Simulation summary

Formula & Space group & Case & Theory & Remark & Result \\
\hline
LaRu$_4$B$_4$ & P4$_2$/n & r2SCAN structure & LAK & - & mean Fermi velocity 2.06 ×10⁵ m/s \\
MoO(NH$_2$)(OH)* + H* → MoO(NH$_2$)* + H$_2$O* on the Mo/N-terminated β-Mo$_2$N(001) surface & - & - & rev-vdW-DF2 & this method puts whole depositions too far uphill & reaction energy (each species adsorbed separately) 0.72 eV \\